DFT results

C10H12Br4O (P21); r²SCAN+rVV10; mean C Bader volume 8.0 Å3; mean H Bader volume 6.1 Å3; mean O Bader volume 15.5 Å3; mean Br Bader volume 34.7 Å3
HoRu3B2 (P6/mmm); r2SCAN meta-GGA; mean Ho Bader volume 14.7 Å3; mean Ru Bader volume 15.8 Å3; mean B Bader volume 7.9 Å3
Sr2AgHg (Amm2); r2SCAN meta-GGA; mean Sr Bader volume 23.4 Å3; mean Ag Bader volume 40.3 Å3; mean Hg Bader volume 43.5 Å3
RbLi2NbS4 (I-42m); r²SCAN+rVV10; mean Rb Bader volume 25.6 Å3; mean Li Bader volume 4.3 Å3; mean Nb Bader volume 14.1 Å3; mean S Bader volume 36.5 Å3
Mn3P4 (C2/m); r2SCAN meta-GGA; mean Mn Bader volume 9.7 Å3; mean P Bader volume 16.5 Å3
Ti8C3P2N3 (P-3m1); r2SCAN meta-GGA; mean Ti Bader volume 8.2 Å3; mean C Bader volume 12.7 Å3; mean P Bader volume 18.6 Å3; mean N Bader volume 11.8 Å3
Sr2NiPt4Sb3 (P-4m2); r2SCAN meta-GGA; mean Sr Bader volume 18.6 Å3; mean Ni Bader volume 15.0 Å3; mean Pt Bader volume 25.3 Å3; mean Sb Bader volume 22.2 Å3
Zr3NiIr2Zn2Al (Amm2); r2SCAN meta-GGA; mean Zr Bader volume 13.5 Å3; mean Ni Bader volume 18.9 Å3; mean Ir Bader volume 25.5 Å3; mean Zn Bader volume 15.0 Å3; mean Al Bader volume 8.9 Å3
LaMg9Al2 (I41/amd); r2SCAN meta-GGA; mean La Bader volume 30.7 Å3; mean Mg Bader volume 12.4 Å3; mean Al Bader volume 58.0 Å3
CaLaAu (P-62m); r2SCAN meta-GGA; mean Ca Bader volume 15.7 Å3; mean La Bader volume 28.9 Å3; mean Au Bader volume 43.7 Å3
La3Zn2Al4 (C2/m); r2SCAN meta-GGA; mean La Bader volume 24.6 Å3; mean Zn Bader volume 24.7 Å3; mean Al Bader volume 24.0 Å3
CsPuSnTe3 (P21/m); r²SCAN+rVV10; mean Cs Bader volume 39.9 Å3; mean Pu Bader volume 23.2 Å3; mean Sn Bader volume 28.0 Å3; mean Te Bader volume 48.8 Å3